DFT results

## W (Im3̄m), ordered alloy with bismuth at a site fraction x = 1/16 on the tungsten sublattice, neutral W15Bi cell of symmetry Pm-3m, in tension along [100], other stresses relaxed
DFT (r2SCAN) results
strain perpendicular to both the pulling direction and [010] at 1% axial extension: -0.3 %
strain perpendicular to both the pulling direction and [010] at 2.5% axial extension: -0.8 %
strain perpendicular to both the pulling direction and [010] at 5% axial extension: -1.6 %
strain perpendicular to both the pulling direction and [010] at 7.5% axial extension: -2.3 %
strain perpendicular to both the pulling direction and [010] at 10% axial extension: -3.1 %
strain perpendicular to both the pulling direction and [010] at 12.5% axial extension: -4.0 %

## cubic Al₂Pt (Fm3̄m), fluorite-type structure, in compression along [100], other stresses relaxed
DFT (r2SCAN) results
ε_trans (⊥ load, ⊥ [010]) at ε_axial = −0.8%: 0.3 %
ε_trans (⊥ load, ⊥ [010]) at ε_axial = −2%: 0.8 %
ε_trans (⊥ load, ⊥ [010]) at ε_axial = −4%: 1.5 %
ε_trans (⊥ load, ⊥ [010]) at ε_axial = −6%: 2.3 %
ε_trans (⊥ load, ⊥ [010]) at ε_axial = −8%: 3.0 %
ε_trans (⊥ load, ⊥ [010]) at ε_axial = −10%: 3.8 %

## NTi (Fm3̄m), ordered alloy with tantalum at a site fraction x = 1/8 on the titanium sublattice, neutral Ti7TaN8 cell of symmetry Fm-3m, in tension along [100], other stresses relaxed
DFT (r2SCAN) results
strain perpendicular to both the pulling direction and [010] at 15% axial extension: -2.2 %
strain perpendicular to both the pulling direction and [010] at 17.5% axial extension: -2.5 %